Calculated properties

ordered MgSn0.5Si0.5N2 (No. 7) by GGA-PBEsol -> Θ_D (elastic) 609.8 K
InGaS3 (No. 148) by GGA-PBEsol -> Θ_D (elastic) 304.9 K
ordered In0.5AlGa0.5O3 (No. 146) by SevenNet-l3i5 (machine-learned potential) -> Θ_D (elastic) 628.7 K
Ag3V (No. 221) by GGA-PBE -> Θ_D (elastic) 229.8 K
Mg2CdZnS4 (Pm) by MACE-MPA-0 (machine-learned potential) -> Θ_D (elastic) 294.3 K
ordered Sn0.75Si0.25 (No. 115) by GGA-PBE -> Θ_D (elastic) 238.8 K
InAl3As2Sb2 (Pmm2) by PET-MAD-S 1.6 (machine-learned potential) -> Θ_D (elastic) 282.0 K
Hf4CN3 (Pm-3m) by GGA-PBE -> Θ_D (elastic) 529.4 K
ordered AlSb0.5As0.5 (No. 115) by MACE-MPA-0 (machine-learned potential) -> Θ_D (elastic) 299.0 K
Fe5Co2MnPtNi (Pm) by MACE-MPA-0 (machine-learned potential) -> Θ_D (elastic) 349.2 K
ordered Ba0.5Sr0.5Zr0.5Ti0.5O3 (No. 82) by r²SCAN -> Θ_D (elastic) 578.9 K
MoWC (No. 156) by GGA-PBEsol -> Θ_D (elastic) 503.1 K
WGeSi (I4mm) by GGA-PBE -> Θ_D (elastic) 509.7 K
Al4CoRu3 (Im-3m) by r²SCAN -> Θ_D (elastic) 558.3 K
ordered Si0.75Ge0.25 (No. 115) by GGA-PBE -> Θ_D (elastic) 524.9 K
Al2ScYO6 (No. 146) by MACE-MPA-0+D3(BJ) (machine-learned potential) -> Θ_D (elastic) 671.7 K
MoHfN2 (No. 187) by GGA-PBEsol -> Θ_D (elastic) 610.9 K
ordered Al0.25In0.5Ga0.25As0.5Sb0.5 (No. 25) by GGA-PBEsol (remark: doubtful) -> Θ_D (elastic) 247.2 K
ordered In0.8Ga0.2Sb (No. 44) by MACE-MPA-0 (machine-learned potential) -> Θ_D (elastic) 190.1 K
AgTe2Se (I4/mmm) by PET-OMAD-S (machine-learned potential) -> Θ_D (elastic) 195.8 K
ordered Mg0.5Zn0.5Sn0.5Ge0.5O3 (No. 146) by MACE-MPA-0 (machine-learned potential) -> Θ_D (elastic) 520.2 K
PtIrSi2 (No. 31) by LDA -> Θ_D (elastic) 397.8 K
ZrHfCSi (No. 26) by MACE-MPA-0 (machine-learned potential) -> Θ_D (elastic) 412.8 K
zinc-blende Si0.5Ge0.5 by GFN1-xTB (tight binding) -> Θ_D (elastic) 384.6 K